Computed values

polar orthorhombic (Pca21) HfO2 with Gd on 12.5% of the cation sites and compensating vacancies on 3.12% of the O sites (stress-free, one quasi-random Hf28Gd4O62 cell, uniform polarization reversal with oxygen crossing the cation planes, through Pbcm) was studied in r2SCAN+rVV10 (remark: this method missed its lab check; real films switch at far lower fields), where its intrinsic coercive field from the path's steepest slope (forward) equals 21.7 MV/cm and its intrinsic coercive field from the path's steepest slope (backward) equals 32.0 MV/cm.

Within GGA-PBEsol, wurtzite Al0.75Sc0.25N alloyed with Y at 16.7% of the cation sites ((0001) film, 0% biaxial strain, Al28Sc12Y8N48 SQS cell, homogeneous polarization switching via the h-BN-like structure) (remark: the same calculation in r2SCAN+rVV10 missed its lab check; real films switch at far lower fields) is found to have an intrinsic coercive field from the path's steepest slope (forward) of 18.7 MV/cm and an intrinsic coercive field from the path's steepest slope (backward) of 19.3 MV/cm.

Within GGA-PBEsol, wurtzite Al0.83Sc0.17N alloyed with In at 16.7% of the cation sites (zero pressure, single Al32Sc8In8N48 SQS realization, uniform (no nucleation or domain walls) switching through the layered hexagonal structure) (remark: the same calculation in r2SCAN+rVV10 missed its lab check; real films switch at far lower fields) is found to have an intrinsic coercive field from the path's steepest slope (forward) of 22.2 MV/cm and an intrinsic coercive field from the path's steepest slope (backward) of 22.6 MV/cm.

cation–anion codoped Pca2₁ HfO2 (Al on 12.5% of cation sites, F on 6.25% of anion sites) (zero external stress, single Hf28Al4O60F4 SQS cell, concerted ferroelectric switching via tetragonal geometry) was studied in r2SCAN+rVV10 (remark: this method missed its lab check; a more distorted form of the stress-free polar phase is lower; the tetragonal structure is distorted; real films switch at far lower fields), where its intrinsic coercive field from the path's steepest slope (forward) equals 12.6 MV/cm and its intrinsic coercive field from the path's steepest slope (backward) equals 12.8 MV/cm.

Within GGA-PBEsol, lanthanum-doped Hf0.5Zr0.5O2 in the polar Pca2_1 phase, La on 6.25% of cation sites with compensating V_O on 1.56% of O sites (Hf15Zr15La2O63 SQS (one configuration), (001) film strained biaxially by +3%, collective polarization reversal, anions crossing the cation planes, Pbcm-mediated) (remark: the same calculation in r2SCAN+rVV10 missed its lab check; real films switch at far lower fields) is found to have an intrinsic coercive field from the path's steepest slope (forward) of 15.4 MV/cm and an intrinsic coercive field from the path's steepest slope (backward) of 15.2 MV/cm.

Zn-Zr co-doped wurtzite AlN with 4.17% Zn and 4.17% Zr on the cation sites (zero pressure, single Al44Zn2Zr2N48 SQS realization, uniform (no nucleation or domain walls) switching through the layered hexagonal structure) was studied in r²SCAN (remark: the same calculation in r2SCAN+rVV10 missed its lab check; real films switch at far lower fields), where its intrinsic coercive field from the path's steepest slope (forward) equals 28.7 MV/cm and its intrinsic coercive field from the path's steepest slope (backward) equals 28.7 MV/cm.

Within GGA-PBEsol, wurtzite Ga0.75Sc0.25N alloyed with Lu at 12.5% of the cation sites (zero pressure, single Ga30Sc12Lu6N48 SQS realization, uniform (no nucleation or domain walls) switching through the layered hexagonal structure) (remark: the same calculation in r2SCAN+rVV10 missed its lab check; real films switch at far lower fields) is found to have an intrinsic coercive field from the path's steepest slope (forward) of 15.5 MV/cm and an intrinsic coercive field from the path's steepest slope (backward) of 15.4 MV/cm.

Within LDA, polar orthorhombic (Pca21) ZrO2 ((111) film at -2% biaxial strain, uniform polarization reversal with the polar and spacer layers swapping roles) (remark: the same calculation in r2SCAN+rVV10 missed its lab check; real films switch at far lower fields) is found to have an intrinsic coercive field from the path's steepest slope (forward) of 9.2 MV/cm and an intrinsic coercive field from the path's steepest slope (backward) of 9.2 MV/cm.

barium-doped ZrO2 in the polar Pca2_1 phase, Ba on 3.12% of cation sites with compensating V_O on 1.56% of O sites (Zr31BaO63 SQS (one configuration), (111) film strained biaxially by 0%, collective polarization reversal, anions crossing the cation planes, Pbcm-mediated) was studied in r2SCAN+rVV10 (remark: this method missed its lab check; real films switch at far lower fields), where its intrinsic coercive field from the path's steepest slope (forward) equals 15.2 MV/cm and its intrinsic coercive field from the path's steepest slope (backward) equals 14.2 MV/cm.

Within LDA, polar orthorhombic (Pca21) HfO2 with Ni on 3.12% of the cation sites and compensating vacancies on 1.56% of the O sites (stress-free, one quasi-random Hf31NiO63 cell, uniform polarization reversal with the polar and spacer layers swapping roles) (remark: the same calculation in r2SCAN+rVV10 missed its lab check; another path to the same state is lower; real films switch at far lower fields) is found to have an intrinsic coercive field from the path's steepest slope (forward) of 23.0 MV/cm and an intrinsic coercive field from the path's steepest slope (backward) of 19.5 MV/cm.

Within GGA-PBEsol, magnesium-doped HfO2 in the polar Pca2_1 phase, Mg on 3.12% of cation sites with compensating V_O on 1.56% of O sites (Hf31MgO63 SQS (one configuration), (111) film strained biaxially by +3%, collective polarization reversal, anions crossing the cation planes, Pbcm-mediated) (remark: the same calculation in r2SCAN+rVV10 missed its lab check; real films switch at far lower fields) is found to have an intrinsic coercive field from the path's steepest slope (forward) of 19.3 MV/cm and an intrinsic coercive field from the path's steepest slope (backward) of 18.4 MV/cm.

iron-doped Hf0.5Zr0.5O2 in the polar Pca2_1 phase, Fe on 6.25% of cation sites with compensating V_O on 1.56% of O sites (zero external stress, single Hf15Zr15Fe2O63 SQS cell, concerted ferroelectric switching via tetragonal geometry) was studied in r²SCAN (remark: the same calculation in r2SCAN+rVV10 missed its lab check; the tetragonal structure is distorted; real films switch at far lower fields), where its intrinsic coercive field from the path's steepest slope (forward) equals 11.9 MV/cm and its intrinsic coercive field from the path's steepest slope (backward) equals 10.7 MV/cm.